DFT results

HSE predicts that AcCrO₃ (#221) has a computed bandgap energy of 4.34 eV. GW (G0W0 from r2SCAN) gives Ra₂SrHf₃O₉ (#69) (start: r²SCAN) a computed bandgap energy of 5.83 eV. HSE predicts that HfOF2 (P4/mmm) has a computed bandgap energy of 5.60 eV. HSE gives FrGeCl₃ (#36) a computed bandgap energy of 2.54 eV. r²SCAN gives chromium monosulfide (#131) a computed bandgap energy of 1.48 eV. HSE06+D3 predicts that (Br2)(ICl)2 (P-1) has a computed bandgap energy of 2.22 eV. r2SCAN+rVV10 predicts that PdSbPo (#29) has a computed bandgap energy of 0.00 eV. DD-r2SCANH with spin-orbit coupling gives Pb₂BrCl₃ (#31) a computed bandgap energy of 4.45 eV.